Relaxed structures from a DFT study of these cases:
- the reaction Al* + N2H4(g) → Al(N2H4)* at a top Al atom (originally bonded to 6 F) on α-AlF3(01-12) at its sixfold site
- the reaction Al(N2H4)* + 3 F* → Al vacancy + AlF3(N2H4)(g) at a top Al atom (originally bonded to 6 F) on α-AlF3(01-12) at its sixfold site
- the reaction Al* + 3 F* → Al vacancy + AlF3(g) at a top Al atom (originally bonded to 6 F) on α-AlF3(01-12) at its sixfold site
- the reaction Al* + 3 F* + N2H4(g) → Al vacancy + AlF3(N2H4)(g) at a top Al atom (originally bonded to 6 F) on α-AlF3(01-12) at its sixfold site
- the vacancy left by removing a top Al atom (originally bonded to 6 F) and 3 F on α-AlF3(01-12) at its sixfold site
- the etch reaction AlF3(s) + N2H4(g) → AlF3(N2H4)(g) of bulk AlF3 (R-3c)
- a top Al atom (originally bonded to 6 F) carrying 1 N2H4 on α-AlF3(01-12) at its sixfold site

They can include metastable forms and reference structures, such as a clean host or a free molecule. Learned potentials proposed many of the starting structures, and made any amorphous part.

A slab (Al48F144H4N2), relaxed in r2SCAN+rVV10 with the first 56 atoms held:
198
Lattice="13.872 0 0 0.5614 13.8607 0 0 0 30" pbc="T T F"
F 6.68 0.451 6
F 13.616 0.451 6.001
F 3.353 3.916 6
F 10.285 3.914 6.001
F 6.958 7.379 6.001
F 13.898 7.383 6
F 3.633 10.847 6
F 10.57 10.849 6
F 1.965 0.369 7.363
F 8.901 0.369 7.363
F 3.991 1.794 7.396
F 10.927 1.794 7.397
F 5.574 3.834 7.363
F 12.509 3.834 7.362
F 0.663 5.26 7.395
F 7.6 5.259 7.396
F 2.246 7.3 7.363
F 9.181 7.299 7.362
F 4.272 8.725 7.396
F 11.207 8.725 7.395
F 5.854 10.765 7.363
F 12.791 10.765 7.363
F 0.944 12.19 7.396
F 7.88 12.19 7.396
Al 0.153 0.141 7.579
Al 7.089 0.141 7.579
Al 3.762 3.606 7.579
Al 10.697 3.606 7.58
Al 0.434 7.072 7.579
Al 7.37 7.071 7.579
Al 4.042 10.536 7.579
Al 10.978 10.537 7.579
Al 3.605 0.18 7.966
Al 10.541 0.18 7.967
Al 0.277 3.646 7.966
Al 7.214 3.645 7.967
Al 3.886 7.111 7.966
Al 10.822 7.111 7.965
Al 0.559 10.576 7.966
Al 7.494 10.576 7.966
F 6.93 1.913 8.076
F 13.866 1.913 8.076
F 2.002 3.298 8.083
F 8.938 3.297 8.086
F 3.603 5.378 8.076
F 10.539 5.378 8.075
F 5.611 6.763 8.085
F 12.546 6.763 8.082
F 7.211 8.843 8.075
F 14.147 8.843 8.077
F 2.283 10.227 8.084
F 9.219 10.228 8.083
F 3.883 12.308 8.076
F 10.819 12.308 8.077
F 5.891 13.693 8.084
F 12.827 13.693 8.084
F 4.138 3.342 9.42
F 0.814 6.81 9.425
F 7.744 6.81 9.423
F 11.363 10.244 9.406
F 4.417 10.274 9.428
F 1.107 13.731 9.424
F 8.012 13.743 9.435
F 11.053 3.359 9.471
F 3.296 0.601 9.62
F 10.217 0.63 9.593
F 6.921 4.07 9.617
F 13.85 4.065 9.618
F 3.572 7.543 9.615
F 10.509 7.517 9.619
F 7.171 10.996 9.612
F 14.122 11.001 9.618
F 12.408 0.592 10.835
F 11.498 12.391 10.794
F 5.456 0.599 10.903
F 0.69 2.009 10.892
F 7.604 2.012 10.914
F 2.134 4.072 10.875
F 4.273 5.493 10.881
F 11.21 5.47 10.94
F 5.732 7.545 10.884
F 12.673 7.527 10.874
F 7.879 8.947 10.874
F 0.947 8.954 10.894
F 2.412 11.002 10.898
F 9.343 10.98 10.866
F 4.557 12.417 10.893
F 9.075 4.058 10.96
Al 0.279 0.28 11.139
Al 3.879 3.749 11.136
Al 0.548 7.206 11.141
Al 7.485 7.211 11.141
Al 4.164 10.678 11.144
Al 11.098 10.662 11.108
Al 7.211 0.273 11.175
Al 10.827 3.728 11.25
Al 10.689 0.258 11.28
Al 7.348 3.751 11.349
Al 7.629 10.67 11.34
Al 3.745 0.289 11.36
Al 0.424 3.743 11.36
Al 4.02 7.219 11.351
Al 10.958 7.197 11.357
Al 0.696 10.682 11.355
F 10.444 1.993 11.63
F 3.488 2.05 11.618
F 5.588 3.427 11.59
F 12.564 3.388 11.613
F 7.084 5.524 11.603
F 14.043 5.509 11.619
F 2.268 6.897 11.615
F 9.198 6.898 11.619
F 3.768 8.984 11.621
F 10.713 8.974 11.603
F 5.877 10.349 11.619
F 12.813 10.359 11.615
F 7.38 12.42 11.611
F 14.318 12.444 11.618
F 2.552 13.817 11.629
F 9.506 13.77 11.56
F 10.79 11.16 12.841
F 6.907 0.687 12.913
F 13.819 0.733 12.897
F 3.583 4.22 12.877
F 7.173 7.693 12.885
F 14.115 7.686 12.876
F 3.88 11.156 12.891
F 10.607 4.131 12.995
F 11.745 13.711 12.956
F 4.121 0.02 13.089
F 0.848 3.461 13.069
F 7.664 3.526 13.062
F 4.407 6.954 13.076
F 11.357 6.955 13.067
F 1.082 10.437 13.088
F 8.005 10.364 13.068
F 9.118 0.659 14.031
F 11.211 2.031 14.24
F 11.527 9.071 14.347
F 8.215 12.503 14.29
F 4.279 2.158 14.421
F 12.72 4.116 14.377
F 0.97 5.627 14.387
F 2.395 7.603 14.43
F 9.329 7.612 14.401
F 4.538 9.1 14.4
F 12.938 11.071 14.433
F 2.109 0.628 14.488
Al 3.971 3.9 14.529
F 5.705 4.149 14.47
F 7.852 5.65 14.473
Al 0.652 7.35 14.521
Al 7.595 7.386 14.533
Al 4.267 10.83 14.54
Al 11.218 10.783 14.465
F 6.027 11.032 14.543
F 1.157 12.57 14.477
Al 0.351 0.448 14.553
Al 7.419 0.396 14.598
Al 10.79 0.377 14.641
Al 10.996 3.811 14.795
Al 3.926 0.413 14.918
Al 0.547 3.89 14.912
Al 7.482 3.883 14.885
Al 4.154 7.35 14.91
Al 11.1 7.311 14.896
Al 0.831 10.798 14.93
Al 7.815 10.814 14.882
F 7.173 2.086 15.05
F 9.221 3.507 14.972
F 5.734 0.064 15.105
F 2.358 3.552 15.096
F 3.831 5.556 15.136
F 10.762 5.57 15.115
F 12.909 7.023 15.107
F 5.959 7.08 15.105
F 0.519 9.007 15.125
F 2.633 10.523 15.117
F 9.616 10.463 15.069
F 4.15 12.472 15.148
F 11.037 12.475 15.086
F 12.533 0.135 15.167
F 0.231 2.073 15.165
F 7.486 9.034 15.19
N 8.455 0.206 16.441
N 9.813 0.785 16.42
F 11.218 3.238 16.384
F 3.68 0.817 16.516
H 9.74 1.813 16.458
F 7.243 4.186 16.514
F 0.346 4.335 16.499
F 3.886 7.797 16.492
F 10.821 7.847 16.452
F 0.514 11.194 16.519
F 7.733 11.387 16.471
H 9.087 13.066 16.649
H 7.94 0.626 17.214
H 10.296 0.525 17.279

A slab (Al48F144H4N2), relaxed in r2SCAN+rVV10 with the first 56 atoms held:
198
Lattice="13.872 0 0 0.5614 13.8607 0 0 0 30" pbc="T T F"
F 6.68 0.451 6
F 13.616 0.451 6.001
F 3.353 3.916 6
F 10.285 3.914 6.001
F 6.958 7.379 6.001
F 13.898 7.383 6
F 3.633 10.847 6
F 10.57 10.849 6
F 1.965 0.369 7.363
F 8.901 0.369 7.363
F 3.991 1.794 7.396
F 10.927 1.794 7.397
F 5.574 3.834 7.363
F 12.509 3.834 7.362
F 0.663 5.26 7.395
F 7.6 5.259 7.396
F 2.246 7.3 7.363
F 9.181 7.299 7.362
F 4.272 8.725 7.396
F 11.207 8.725 7.395
F 5.854 10.765 7.363
F 12.791 10.765 7.363
F 0.944 12.19 7.396
F 7.88 12.19 7.396
Al 0.153 0.141 7.579
Al 7.089 0.141 7.579
Al 3.762 3.606 7.579
Al 10.697 3.606 7.58
Al 0.434 7.072 7.579
Al 7.37 7.071 7.579
Al 4.042 10.536 7.579
Al 10.978 10.537 7.579
Al 3.605 0.18 7.966
Al 10.541 0.18 7.967
Al 0.277 3.646 7.966
Al 7.214 3.645 7.967
Al 3.886 7.111 7.966
Al 10.822 7.111 7.965
Al 0.559 10.576 7.966
Al 7.494 10.576 7.966
F 6.93 1.913 8.076
F 13.866 1.913 8.076
F 2.002 3.298 8.083
F 8.938 3.297 8.086
F 3.603 5.378 8.076
F 10.539 5.378 8.075
F 5.611 6.763 8.085
F 12.546 6.763 8.082
F 7.211 8.843 8.075
F 14.147 8.843 8.077
F 2.283 10.227 8.084
F 9.219 10.228 8.083
F 3.883 12.308 8.076
F 10.819 12.308 8.077
F 5.891 13.693 8.084
F 12.827 13.693 8.084
F 4.14 3.343 9.427
F 11.079 3.332 9.416
F 0.812 6.799 9.424
F 7.74 6.799 9.422
F 4.418 10.273 9.418
F 1.108 13.737 9.421
F 8.017 13.755 9.443
F 11.331 10.287 9.462
F 3.297 0.609 9.619
F 10.213 0.611 9.6
F 6.898 4.059 9.619
F 13.834 4.068 9.616
F 3.571 7.534 9.616
F 10.51 7.514 9.618
F 7.197 11.008 9.61
F 14.133 11.004 9.614
F 12.404 0.605 10.823
F 5.455 0.612 10.909
F 0.67 2.018 10.891
F 7.606 2.02 10.925
F 2.129 4.068 10.88
F 9.063 4.06 10.88
F 4.273 5.486 10.892
F 11.205 5.46 10.89
F 5.731 7.532 10.886
F 12.673 7.51 10.88
F 0.968 8.939 10.874
F 7.88 8.94 10.861
F 2.417 11.009 10.875
F 4.555 12.425 10.886
F 11.505 12.404 10.914
F 9.353 10.99 10.956
Al 0.273 0.274 11.136
Al 3.88 3.748 11.143
Al 10.815 3.729 11.125
Al 0.552 7.21 11.141
Al 7.487 7.21 11.139
Al 4.16 10.68 11.134
Al 7.208 0.275 11.184
Al 11.11 10.657 11.237
Al 10.687 0.271 11.295
Al 0.416 3.748 11.347
Al 7.629 10.672 11.336
Al 3.743 0.289 11.359
Al 7.347 3.751 11.356
Al 4.017 7.219 11.353
Al 10.958 7.196 11.358
Al 0.705 10.672 11.353
F 10.435 2.032 11.59
F 3.487 2.054 11.621
F 5.594 3.43 11.627
F 12.533 3.415 11.613
F 7.091 5.513 11.61
F 14.039 5.505 11.62
F 2.268 6.882 11.616
F 9.198 6.87 11.608
F 10.708 8.94 11.627
F 3.764 8.981 11.615
F 5.868 10.346 11.576
F 12.847 10.315 11.595
F 7.368 12.432 11.607
F 14.318 12.444 11.613
F 2.548 13.83 11.626
F 9.506 13.803 11.597
F 6.908 0.725 12.919
F 13.818 0.757 12.886
F 10.487 4.127 12.885
F 3.567 4.213 12.887
F 7.173 7.665 12.884
F 14.114 7.672 12.881
F 3.893 11.156 12.878
F 11.208 0.097 12.995
F 7.915 10.33 13.045
F 10.897 11.064 12.968
F 4.107 0.032 13.092
F 0.814 3.475 13.072
F 7.737 3.537 13.088
F 4.396 6.945 13.078
F 11.344 6.857 13.063
F 1.142 10.399 13.054
F 9.122 0.789 14.087
F 8.183 12.513 14.212
F 11.538 8.991 14.317
F 13.008 11.094 14.311
F 4.254 2.163 14.44
F 12.648 4.081 14.351
F 0.926 5.618 14.43
F 2.381 7.573 14.443
F 9.323 7.575 14.378
F 4.535 9.085 14.401
F 1.192 12.579 14.372
Al 0.348 0.424 14.536
F 2.103 0.653 14.519
Al 3.961 3.897 14.537
Al 10.916 3.92 14.531
F 5.709 4.124 14.47
F 7.86 5.631 14.507
Al 0.633 7.372 14.537
Al 7.589 7.385 14.539
Al 4.256 10.824 14.532
F 6.007 11.029 14.542
Al 7.413 0.38 14.593
Al 10.759 0.371 14.709
F 11.183 2.152 14.734
Al 11.295 10.724 14.781
Al 7.814 10.801 14.839
Al 3.914 0.404 14.929
Al 0.538 3.877 14.893
Al 7.468 3.883 14.916
Al 4.15 7.348 14.911
Al 11.099 7.36 14.898
F 9.529 10.417 14.933
Al 0.808 10.819 14.898
F 10.947 12.556 14.951
F 5.725 0.087 15.098
F 0.202 2.069 15.128
F 7.224 2.088 15.091
F 2.332 3.571 15.122
F 9.294 3.576 15.137
F 3.835 5.542 15.143
F 10.797 5.531 15.139
F 5.951 7.044 15.095
F 12.899 7.006 15.127
F 0.514 9.017 15.139
F 2.631 10.507 15.082
F 4.136 12.474 15.141
F 12.53 0.136 15.171
F 7.446 9.014 15.191
N 8.365 0.01 16.422
F 11.602 10.62 16.418
F 7.712 11.413 16.421
N 9.703 0.613 16.532
F 3.696 0.821 16.53
F 0.173 4.249 16.476
F 7.236 4.174 16.546
F 10.734 7.68 16.484
F 3.883 7.766 16.5
F 0.636 11.316 16.476
H 9.01 12.848 16.508
H 9.545 1.605 16.709
H 7.81 0.301 17.227
H 10.162 0.226 17.357
